First-principles data

HSE06 on r2SCAN+rVV10 geometries predicts that AlN, layered hexagonal, buckling suppressed by constraint, Si dopant on 6.25% and compensating V$_{cation}$ on 2.08% of cation sites (clamped to the wurtzite phase's (0001) plane at +3% biaxial strain, one quasi-random Al44Si3N48 cell) (remark: this method missed its lab check) has a calculated E$_{gap}$ (counting any defect levels) of 4.6 eV.